At the PBEsol on rescaled r²SCAN geometries (VASP) level, H interstitial at the (111) CTB in Si (#227) (charge q = +1, vs. its ground-state bulk site) (remark: not checked against measurements) shows an E_site at d = 0.0 Å from the fault center (next to 2 Si) of -0.054 eV.
At the HSE06 on r²SCAN geometries (VASP) level, arsenic on a germanium site at a coherent twin boundary (CTB) on (111) in Ge (#227) (0 charge state, dopant plus its carrier as at high doping levels, with respect to its bulk site) (remark: not checked against measurements; the cell has little or no gap) shows a site energy ΔE in a hexagonal (ABA) stacking environment, 1.2 Å from the central plane of the planar defect of -0.037 eV and a site energy ΔE in a cubic (ABC) stacking environment, 2.1 Å from the central plane of the planar defect of -0.040 eV.
According to PBEsol on rescaled r²SCAN geometries (VASP), boron on a gallium site at a coherent twin boundary (CTB) on (111) in GaAs (#216) (rotation twin, charge state 0, relative to the same site in the bulk) (remark: not checked against measurements) has a relative defect energy ΔE at a hexagonal (h) site 1.2 Å from the fault mid-plane towards the anion-polar face of 0.041 eV and an E_site at d = 2.0 Å from the fault center (cation-face side, cubic layer) of -0.014 eV.
According to HSE06 on r²SCAN geometries (VASP), N substituting for C at the (0001) stacking fault, (4,1) in Zhdanov notation, in SiC (#186) (4H polytype, Zhdanov notation read toward the Si face, charge state +1, relative to its bulk h site on the lower-energy side of the polar fault) (remark: not checked against measurements; uncertain by about 0.005 eV from the potential step across the fault) has a site energy at 0.3 Å from the fault center toward the anion face (cubic stacking) of 0.095 eV, an E_site at d = 2.2 Å from the fault center (cation-face side, cubic layer) of 0.178 eV and a site energy at 2.8 Å from the fault center toward the anion face (cubic stacking) of 0.036 eV.